Crystal & Symmetry & System & Method & Remark & Result & experiment \\
\hline
Ca2Ti2S3O3 & Fmm2, #42 & - & DFT-r2SCAN & doubtful & hole mass (harmonic mean over directions) 0.540 m_e & - \\
Co6AlGa & P4/mmm, #123 & -0.75% biaxial strain parallel to (110) & CHGNet 0.3.0 (machine-learned potential) & doubtful: it relaxed to a cell whose proportions differ from the given one's by over 8% & volume 11.3 Å³ per atom & - \\
SbS2 & Pa-3, #205 & - & DFT (LDA) & doubtful: it includes the strain energy of another functional's geometry & energy of formation -0.10 eV per atom & - \\
Hf2Pb2C & R-3m, #166 & - & DFT-PBEsol & - & lowest optical phonon at the zone centre (negative if imaginary) 22.18 cm⁻¹ & - \\
Mg3ZnSeS2Te & C2, #5 & - & DFT-PBEsol & - & hole mass (harmonic mean over directions) 0.613 m_e; energy relative to the Pmm2 order with 57% unlike pairs -2.680 meV/atom & - \\
LaSF & P4/nmm & -0.5% biaxial strain in the (001) plane & DFT-PBEsol & doubtful & static permittivity 17.0 & - \\
HgGe2O5 & P-1 & - & DFT-r2SCAN & - & energy of formation -1.45 eV per atom & - \\
Ca2Nb2Ni11Pd & I4/mmm & - & SevenNet-0 (machine-learned potential) & - & energy of formation -0.10 eV per atom & - \\
TaW3 & Immm, #71 & +1.5% biaxial strain parallel to (100) & PET-OMAD-S (machine-learned potential) & - & energy relative to the unstrained cell 8.801 meV/atom; mean in-plane stress, positive in tension 5.819 GPa & - \\
InHfZr2N4 & P2/m, #10 & - & DFT-r2SCAN & - & energy of formation -1.28 eV per atom & - \\
CoNi4Al5 & P3m1, #156 & -2.4% biaxial strain parallel to (0001) & DFT-r2SCAN & - & net moment 0.20 μB per atom & - \\
NbPt2Se3Te3 & Cm, #8 & - & rev-vdW-DF2 & - & mean distance from the Nb site to its 6 nearest neighbours 2.754 Å & - \\
RbTe & P-62m, #189 & at 0.5 GPa & DFT-HSE06 & - & computed band gap 1.21 eV & - \\
TiIr2B4 & Immm, #71 & - & DFT (LDA) & doubtful: it includes the strain energy of another functional's geometry & energy of formation -0.53 eV per atom & - \\
V3NiN & Pm-3m, #221 & - & BEEF-vdW & without LO-TO splitting & top optical phonon 761 cm⁻¹ & - \\
BaLaFeSnO6 & Pc, #7 & treated as non-magnetic & DFT-HSE06 & - & computed band gap 0.00 eV & - \\
Fe3Pt2Ni & C2/m, #12 & at 9 GPa & PBEsol+SOC & - & density of states within about 0.2 eV of the Fermi level 0.746 states/eV per atom; largest spin moment on one atom 2.690 μB; largest orbital moment on one atom, in size 0.058 μB & - \\
Sr6IrO & P-31m & - & DFT-PBEsol & - & density of states within about 0.2 eV of the Fermi level 0.656 states/eV per atom; shear modulus (Hill average) 7.33 GPa; Young's modulus (Hill average) 19.36 GPa; elastic constant C11 30.45 GPa; elastic constant C12 9.15 GPa; elastic constant C13 7.26 GPa & - \\
scheelite-type BaMoO4 & I41/a, #88 & - & DFT-HSE06 & - & computed smallest direct gap 5.711 eV & optical gap = 4.5 eV (scheelite, powder, ball-milled 5 h at 500 rpm, crystallite size 24 nm, UV-Vis absorption) \\
Pb3Zn2S5 & I4/mmm, #139 & - & DFT-HSE06 & - & volume 23.3 Å³ per atom & - \\
MnFePtNi5 & Amm2, #38 & - & SCAN+rVV10 & - & computed band gap 0.00 eV & - \\
Hg8Cd2SeS5Te4 & Cm, #8 & - & DFT-r2SCAN & - & volume 27.5 Å³ per atom & - \\
Cs3RbOCl2 & Immm & - & MACE-MPA-0 (machine-learned potential) & - & energy of formation -1.61 eV per atom & - \\
FeVAs2O8F2 & P-1, #2 & - & PET-OMat-S (machine-learned potential) & - & bulk modulus 51 GPa & - \\